transition-state theory on r²SCAN+rVV10 gives tricarbonyl(2,3-dimethylbutadiene)ruthenium adsorbed on a full inhibitor layer of acetylacetone (enol) (bound by Hacac + NH2* → C5H7O2* + NH3; 3.4 per nm²) on amorphous Si3N4, surface groups: 4.3 NH2/nm² + 4.3 NH/nm² (1.16 nm² cell) (remark: not checked against measurements; one patch of a glass that a learned potential made; the slab has a lower form; with estimated vibrations) a decadic logarithm of the molecular desorption rate constant in s⁻¹ at 150 °C of 12.7.